First-principles data

DFT-PBEsol predicts that Ca2Cu2ZnO2S2 (I4/mmm, #139) ((100) in-plane biaxial strain of +1.5%) has an electron band mass of 0.21 m_0.